Computed values

RPBE on rescaled r2SCAN geometries predicts that an interstitial hydrogen atom paired with a substitutional phosphorus atom on the copper site in cubic Cu (copper) [Fm-3m] (108-site supercell, 2.39 Å apart, sharing no host neighbours, H beside 5 Cu) (remark: not checked against measurements) has a pair binding energy (positive when binding is favorable) of -0.196 eV.